Simulation summary

[PBEsol] AlCu, (010) film, ≈8-Å-thick layer, indices in the ordered crystal's lattice basis (remark: doubtful): mean density of states in a window of roughly ±0.2 eV centred on EF = 0.390 states/eV per atom
[LDA] Ti₆Sn₂O(111) surface [Fm3̄m, #225], 9.5 Å thick film: mean density of states in a window of roughly ±0.2 eV centred on EF = 1.426 states/eV per atom